Calculated properties

| Formula | Symmetry | Method | Direct absorption edge (α = 1 μm⁻¹) [eV] | Theoretical E_onset − Eg [eV] | Direct absorption edge (α = 10 μm⁻¹) [eV] | α_direct at λ = 589 nm [per μm] | Theoretical maximum power conversion efficiency of a 0.5 μm thick solar cell from direct absorption [%] |
|---|---|---|---|---|---|---|---|
| orthorhombic Cs1 F5 Mn1 O1 Ti1 | #74 | r2SCAN+U shifted to the HSE06 gap | 3.42 | 0.02 | 5.00 | 0.00 | 1.2 |